Calculated properties

With r2SCAN, we obtain for a (11-20) film of KCuTe (about 11 Å thick (on the ordered crystal's own axes), with Rb for the outermost K) an electron affinity (EA) of 2.11 eV.
Calculations on the (010) surface of PdCs₂Te₂ [#71] (film thickness 16.4 Å) with HSE06 yield an electron affinity (EA) of 3.14 eV.
Calculations on the (110) surface of InGaAs₂ [#26] (film thickness 3.6 Å) with PBEsol yield an electron affinity (EA) of 3.66 eV.
With r2SCAN+rVV10, we obtain for the (112̄0) surface of Cu₂CaSrP₂ [#164] (film thickness 4.0 Å) an electron affinity (EA) of 2.51 eV.
Calculations on the (101̄0) surface of HgCd₂O₃ [#166] (film thickness 5.9 Å) with PBEsol yield an electron affinity (EA) of 5.03 eV.
Calculations on the (001) surface of HfTlS₂Cl [#11] (film thickness 8.4 Å) with LDA yield an electron affinity (EA) of 4.76 eV.
Calculations on the (110) surface of CaNaP [#216] (film thickness 19.0 Å) with HSE06 yield an electron affinity (EA) of 2.23 eV.
Calculations on the (112̄0) surface of Cd₅S₃Te₂ [#160] (film thickness 8.6 Å) with LDA yield an electron affinity (EA) of 4.49 eV.
Calculations on the (010) surface of BiIn3Se6 [P21/m] (6.2 Å film) with PBEsol yield an electron affinity (EA) of 4.75 eV.
With HSE06, we obtain for the (001) surface of GaYF₆ [#225] (film thickness 16.2 Å) an electron affinity (EA) of 3.01 eV.
Calculations on the (112̄0) surface of Al₃GaN₃As [#156] (film thickness 8.2 Å) with HSE06 yield an electron affinity (EA) of 3.50 eV.
With HSE06, we obtain for the (112̄0) surface of ZnHg₂MgTe₄ [#160] (film thickness 9.0 Å) an electron affinity (EA) of 3.78 eV.
Calculations on a sheet of Sb2SeTe2 [P-1] (2 layers) with LDA yield an electron affinity (EA) of 4.79 eV.
Calculations on the (11-20) surface of Li2Ba2PSb [P-6m2] (7.0 Å film) with LDA yield an electron affinity (EA) of 2.66 eV.
Calculations on a two-dimensional (2D) nanosheet of AlLiP₂S₆ [#15] (2 monolayers) with rev-vdW-DF2 yield an electron affinity (EA) of 3.87 eV.
With AM05, we obtain for the (010) surface of Rb3LaCl6 [C2/m] (12.0 Å film) an electron affinity (EA) of 2.31 eV.